DFT (r2SCAN) gives HfO4W in I4_1md a volumetric mass density of 9.953 g/cm³, an average nearest-neighbor distance ⟨dNN⟩ of 1.994 Å, a unit-cell parameter a of 6.834 Å, a cell length c of 6.092 Å and an average distance from the Hf site to its 6 nearest neighbors of 2.115 Å.
DFT (r2SCAN) predicts that As2Co2Zr in I4/mmm has a volumetric mass density of 8.204 g/cm³, an average nearest-neighbor distance ⟨dNN⟩ of 2.417 Å, a unit-cell parameter a of 3.838 Å, a cell length c of 9.866 Å and an average distance from the As site to its 5 nearest neighbors of 2.318 Å.
DFT (r2SCAN) gives Ge3SiTiW in Amm2 a volumetric mass density of 8.838 g/cm³, an average nearest-neighbor distance ⟨dNN⟩ of 2.684 Å, a unit-cell parameter a of 4.656 Å, a b-axis length of 4.687 Å, a cell length c of 8.226 Å and an average distance from the Ti site to its 10 nearest neighbors of 2.709 Å.
DFT (r2SCAN) predicts that LiAgBiAsO6 in R3 has a volumetric mass density of 6.432 g/cm³, an average nearest-neighbor distance ⟨dNN⟩ of 1.941 Å, a unit-cell parameter a of 5.278 Å, an average bond length from Ag to its 4 closest atoms of 2.389 Å and an average bond length from Li to its 4 closest atoms of 2.256 Å.